{"formula": "Mo", "case": "+1% axial strain in the [110] direction", "xc": "PBEsol", "resistivity ρ at 300 K [micro-ohm cm]": 5, "measured": "unstrained Mo (Im-3m): resistivity 5 μΩ cm (bulk)"}
{"formula": "La2RhGa", "sg": "Amm2", "xc": "PBEsol", "resistivity ρ at 300 K [micro-ohm cm]": 105}
{"formula": "TiW2", "sg": "I4/mmm", "xc": "PBEsol", "resistivity ρ at 300 K [micro-ohm cm]": 12}
{"formula": "TiGa2Al", "sg": "I4/mmm", "xc": "r2SCAN", "resistivity ρ at 300 K [micro-ohm cm]": 12}
{"formula": "TiTa2Ge2Si4", "sg": "C222", "xc": "r2SCAN", "resistivity ρ at 300 K [micro-ohm cm]": 16}
{"formula": "SrCaAuCu", "sg": "Amm2", "xc": "PBEsol", "resistivity ρ at 300 K [micro-ohm cm]": 15}
{"formula": "TiRu2Al3", "sg": "P4/mmm", "xc": "PBEsol", "resistivity ρ at 300 K [micro-ohm cm]": 21}
{"formula": "HfPdAgSi2", "sg": "I-4m2", "case": "on the lattice of HfPdCuSi2", "xc": "PBEsol", "resistivity ρ at 300 K [micro-ohm cm]": 18}